| formula | space group | case | theory | partial charge on selenium from Bader analysis [e] | shortest selenium-aluminum distance [angstrom] | signed perpendicular distance Δz of Se above the outermost atom of the host [angstrom] | Se magnetic moment [μB] |
|---|---|---|---|---|---|---|---|
| aluminum nitride | P6₃mc | cleavage along a (101̄0) plane doped with Se at N sites, wurtzite, 1.62 Se atoms/nm² (1 per 4 primitive surface cells), charge-neutral supercell, cleaved across an interlayer spacing of 1.79 Å, both faces terminated by Al and N, Se at the relaxed surface after cleavage | DFT (r2SCAN) | -1.51 | 2.445 | 0.67 | 0.00 |